{"compound": "single Ru adatom at an A step (with a square microfacet), with W in every third site of its edge, of Ru(0001)", "method": "RPBE", "remark": "the added element's arrangement is assumed", "step attachment energy at the ascending step edge, relative to the terrace (negative if bound to the step) [eV]": -1.148}
{"compound": "amorphous In-Ga-Zn-O (In:Ga:Zn = 1:4:1)", "system": "O atom (bonded to 1 In, 2 Ga and 1 Zn at 1.98 to 2.22 Å), defect-free, quenched sample 4", "method": "HSE06 on r2SCAN geometries", "remark": "such values missed their lab check; a learned potential made the glass", "electric quadrupole coupling constant C_Q of the O-17 nucleus [MHz]": 3.40}
{"compound": "NbAl3", "space_group": "I4/mmm", "system": "Au migration by the vacancy mechanism, on Al's site, paired with a vacancy of Al", "method": "PBEsol on r2SCAN geometries", "remark": "the same calculation in r2SCAN missed its lab check", "extrinsic diffusion activation energy (fixed vacancy concentration) [eV]": 1.81}
{"compound": "4H-SiC", "system": "antisite carbon on the silicon sublattice adjacent to a vanadium-on-silicon substitution, 4H polytype, charge -1, spin 1, on the quasi-cubic site of Si and the quasi-cubic site of Si, about C1 symmetry, nucleus: C with 4 C at 1.61 to 1.68 Å, part of the defect, 3.06 Å from the atom with the most spin", "method": "DD-PBE0 on HSE06 geometries", "carbon-13 contact hyperfine coupling [MHz]": 17.6, "¹³C anisotropic hyperfine parameter b (A∥ = a + 2b) [MHz]": 1.08, "atomic spin population (Voronoi partitioning) [electrons]": 0.017}